Computed values

Ba4LaBiSe4 (space group I4/m) was studied in r²SCAN, where its elastic shear modulus equals 23 GPa and its Young's modulus E equals 59 GPa.
Sc8In23MoS47Cl (space group P1) was studied in r²SCAN, where its average volume per atom equals 22.0 Å³/atom.
Within B3LYP, TlCu12Al11Te12S12 (space group P1) is found to have a formation enthalpy of -0.77 eV per atom.
Within r²SCAN, Rh4CuCd5 (space group P4/m) is found to have a formation enthalpy of -0.11 eV per atom.
Within r²SCAN, a (114)-oriented RbBa2Sr2Ca2H5S4 surface (space group I4/mmm) is found to have a surface energy γ of 0.41 J m⁻².
Cu2HfI6 (space group Pc) was studied in r2SCAN+rVV10, where its magnetic moment equals 0.00 μB per atom.
NaTi7V7O24(SO4) (space group P1) was studied in r2SCAN+U, where its average volume per atom equals 12.3 Å³/atom.
a (110)-oriented ordered Mg0.75Cd0.25Te surface (space group I-42m) (against: water) was studied in r2SCAN+rVV10, where its semilocal IP equals 6.00 eV and its semilocal EA equals 3.31 eV.